First-principles data

distorted cubic TaN(100) without adsorbates, F atom (in F6Mo; bonded to Mo, and to Ta of the surface; one of 4 alike) of reacted MoF6 (split into F5Mo (on N and Ta) and F (on Ta)), coverage 0.65 per nm² by r2SCAN ΔSCF on r2SCAN+rVV10 geometries (remark: not checked against measurements; the thin slab distorts; the surface is metastable, as it has a lower form; the slab is probably too thin, so it may be 0.4 eV off; other products may be lower) => F 1s XPS chemical shift referenced to F bonded to Mo in the free MoF<sub>6</sub> molecule after addition of the adsorbate-free surface's work function -5.13 eV, initial-state contribution to the F 1s core-level shift relative to F bonded to Mo in gas-phase MoF<sub>6</sub>, with the work function of the adsorbate-free surface added -2.89 eV, final-state effect on the F 1s core-electron binding energy shift from F bonded to Mo in gaseous MoF<sub>6</sub>, with energy scales aligned by adding the adsorbate-free surface's work function -2.24 eV
interstitial H near the interface of SiO2 on Si(001) under 1.5% biaxial tension, 5.5 Å into the amorphous SiO2 from interface 1, bonded to 1 O at charge +1, bonded to 1 Si at charge -1 by TASK (remark: one site in one model; the same calculation in HSE06 missed its lab check) => effective correlation energy U (negative for negative-U behavior), charge state 0 -1.27 eV
H-covered Al0.25Ga0.75N(0001), reaction Mg(C5H5)2(g) + H* → MgC5H5* + C5H6(g) (exchange with a surface group; the molecule's C atom bonds to the surface group's H atom, and the rest of the molecule stays on the surface) at a surface Ga atom, H on three top atoms in four, 1.04 nm² cell by r2SCAN+rVV10 (remark: crowded by its periodic images; one random arrangement of the alloy; other bonds change too) => ΔZPE of the activation barrier, relative to the path's initial state -0.06 eV, ZPE(TS) − ZPE(separated reactants) -0.05 eV
monoclinic HfO<sub>2</sub>, O<sub>i</sub>, in its lowest form at each charge by r²SCAN (remark: the supercell may bias an open shell's anisotropy; not checked against measurements) => lowest principal value of the elastic dipole tensor for q = +1, E<sub>F</sub> = E<sub>VBM</sub> (positive = expansive) 1.1 eV, P<sub>2</sub> (principal elastic dipole components ordered P<sub>1</sub> ≤ P<sub>2</sub> ≤ P<sub>3</sub>, positive = expansive), q = +1, E<sub>F</sub> = E<sub>VBM</sub> 11.4 eV, largest elastic dipole eigenvalue at charge +1, Fermi energy at the valence-band maximum (positive if the lattice expands) 13.2 eV
Ruddlesden-Popper phase Ba<sub>3</sub>Ti<sub>2</sub>O<sub>7</sub>, (001) film at +2% biaxial strain, space group Fmm2, the ideal Ruddlesden-Popper cell's axes a ≤ b by PBEsol on r2SCAN+rVV10 geometries (remark: not checked against measurements) => average a-axis dynamical effective charge of oxygen -2.75 e, mean Born charge of oxygen in the b direction -2.75 e, avg. O Born effective charge (BEC, cc component) -2.82 e
the reaction SiHI* → SiI* + H* on Cu(111) by optB88-vdW//rev-vdW-DF2 (remark: the same calculation in rev-vdW-DF2 missed its lab check) => reaction barrier measured from the adsorbed reactant 0.46 eV
GaN (P63mc) with Mg on 2.08% of the Ga sites (9.2×10²⁰ cm⁻³), periodic array of neutral dopants, at the undoped r2SCAN lattice, no spin-orbit coupling by TASK on r2SCAN geometries (remark: the same calculation in HSE06 missed its lab check) => increase in the optical absorption threshold energy 0.258 eV, hole effective mass from the plasma frequency 1.51 m₀, intraband plasma frequency 0.913 eV
CH<sub>3</sub>CHCH adsorbed on the W (110) facet by RPBE//rev-vdW-DF2 (remark: the same calculation in rev-vdW-DF2 missed its lab check; some starts fell apart, so it may be short-lived) => energy of formation from CH<sub>4</sub>(g) and H<sub>2</sub>(g) 2.17 eV
gas-phase reaction MoCl5 + Si(OCH3)(OSiH3)3 → Mo(CH3O)Cl4 + SiCl(OSiH3)3, second reactant: a molecular model of a methoxy group; surface modeled: silica by PBE0-D3(BJ)//ωB97X-D3(BJ) (remark: not checked against measurements) => ΔH‡ (298 K, doublet path, vs. separated reactants) 27.2 kJ/mol
β-ZrF<sub>4</sub>(100) slab, reaction Zr* + 4 F* + 2 iPrOH(g) → Zr vacancy + ZrF2(OiPr)2(g) + 2 HF(g) at a top Zr atom (originally bonded to 6 F), 1.54 nm² cell by rev-vdW-DF2//r2SCAN+rVV10 (remark: r2SCAN+rVV10 missed its lab check on which materials etch) => ΔE<sub>rxn</sub> per atom removed (overall reaction) 3.28 eV
unsupported (100) nanosheet comprising 6 cationic layers of orthorhombic Pca21-ZrO<sub>2</sub>, polar axis c, 1×2 cell, bare, doped with 1 Ti for Zr per 51 Å² cell, dopants in the outermost cation layer by one-shot HSE06 on r2SCAN+rVV10 orbitals and geometries (remark: not checked against measurements; the k-mesh can miss a band edge) => ionisation energy at the face closer to the dopants 9.10 eV, ionisation energy of the far face 8.24 eV, E<sub>EA</sub> at the dopant-side face 3.98 eV, depth of the conduction band minimum below the vacuum level of the far face 3.12 eV, theoretical band gap E<sub>g</sub> (counting any surface states) 5.12 eV
SiFI3 adsorbed on Si-terminated tetragonal MoSi2(112) by rev-vdW-DF2 (remark: an adsorbate has partly split) => change in zero-point vibrational energy (ZPVE) upon adsorption -0.03 eV, Bader net charge Q<sub>ads</sub> -0.74 e, work function shift on adsorption at 1 adsorbate per 1.24 nm² 0.26 eV, top harmonic vibrational frequency of the adsorbed species 775 1/cm
TiC [Fm-3m], B trapped at a vacancy of Ti by RPBE on rescaled r2SCAN geometries (remark: not checked against measurements; the lone vacancy reconstructs, with host C displaced off the lattice sites) => common logarithm of the vacancy content per matrix atom that puts half of the B in B–vacancy complexes at 100 °C -34.0, common logarithm of the vacancy content per matrix atom that puts half of the B in B–vacancy complexes at 400 °C -19.2, common logarithm of the vacancy content per matrix atom that puts half of the B in B–vacancy complexes at 800 °C -12.3
amorphous InGaZnO4 of low density (4.75 g/cm³), Ga atom (bonded to 4 O; 4.00 Å from the defect) at an O vacancy (charge 0; the missing O was bonded to 3 In; nearest metals In at 1.8 Å, In at 1.9 Å, In at 2.3 Å, Ga at 3.2 Å and Zn at 3.6 Å) by r²SCAN (remark: not checked against measurements; a learned potential made the glass; with the core hole its sign may differ) => ΔE<sub>B</sub>(Ga 1s, initial state) with respect to the pristine-film Ga average 0.20 eV, Ga 1s binding energy shift in the initial-state approximation, relative to the same atom without the defect 0.07 eV
3-layer stack of BN in Ab Bc Ab stacking, sites lettered from the bottom, anions in capitals, doped by two symmetric gates, carriers at 300 K, atoms held fixed by rev-vdW-DF2 with spin-orbit coupling (remark: not checked against measurements) => fraction of holes in layer 1 from the bottom at p = 0.3×10¹³ cm⁻² 0.46, fraction of holes in layer 2 from the bottom at p = 0.3×10¹³ cm⁻² 0.07, fraction of holes in layer 3 from the bottom at p = 0.3×10¹³ cm⁻² 0.46
oxygen vacancy (V_O) close to the interface between amorphous SiO<sub>2</sub> and amorphous InGaZnO<sub>4</sub>, 1.5 Å into the amorphous SiO2 from interface 2, at a site bonded to 2 Si by HSE06 (remark: one site in one model; one charge is only metastable; includes a wider rearrangement of the stack; the carrier is trapped on other atoms nearby; a lower state of another sort isn't counted; not converged with the cell's size; this method missed its lab check) => E(+2/0) − E<sub>V</sub>, with E<sub>V</sub> of amorphous InGaZnO<sub>4</sub> 3.88 eV, depth of the (+2/0) defect level below the conduction band edge of amorphous InGaZnO<sub>4</sub> -1.26 eV, E(+2/0) − E<sub>V</sub>, with E<sub>V</sub> of amorphous SiO<sub>2</sub> 4.94 eV, depth of the (+2/0) defect level below the conduction band edge of amorphous SiO<sub>2</sub> 2.53 eV, E(+1/0) − E<sub>V</sub>, with E<sub>V</sub> of amorphous InGaZnO<sub>4</sub> 2.90 eV, depth of the (+1/0) defect level below the conduction band edge of amorphous InGaZnO<sub>4</sub> -0.27 eV